Compound, Symmetry, System, Method, Remark, E_surf [J/m²]
ordered Sc0.6Al0.4N (100) surface, "C2/m, No. 12", slab thickness = 13.2 Å, PBEsol, -, 3.08
NiPd (11-20) surface, "P-6m2, No. 187", slab thickness = 6.6 Å, r²SCAN, doubtful: it includes the strain energy of another functional's geometry, 1.63
InAlB2Sb4, Cm, "(010) surface, 8.1 Å film", PBE+D3(BJ), doubtful: it includes the strain energy of another functional's geometry, 0.50
Sn2Ni3Sb2 (001) surface, "C2/m, No. 12", slab thickness = 10.2 Å, vdW-DF-cx, doubtful: it includes the strain energy of another functional's geometry, 1.09
InTi2C (11-20) surface, "P63/mmc, No. 194", slab thickness = 6.2 Å, PBEsol, -, 2.42
FeMnTe2 (10-10) surface, "P-3m1, No. 164", slab thickness = 7.0 Å, LDA, doubtful: it includes the strain energy of another functional's geometry, 0.87
Al2GaAs3, I-4m2, "(100) surface, 4.0 Å film", PBEsol, -, 0.64
SnGe2S3 (11-20) surface, "P3m1, No. 156", slab thickness = 7.7 Å, LAK, doubtful: it includes the strain energy of another functional's geometry, -0.21
FePtNi2, Pmmm, "(110) surface, 8.3 Å film", LDA, -, 2.23
TiMoFe2, P4/mmm, "(110) surface, 8.3 Å film", EAM (force field), -, 1.98
B33 NiZr (001) surface, "Cmcm, No. 63", slab thickness = 8.0 Å, EAM (force field), -, 2.03
ordered Ta0.5Nb0.5N (11-20) surface, "P-6m2, No. 187", slab thickness = 4.4 Å, LDA, doubtful: it includes the strain energy of another functional's geometry, 3.18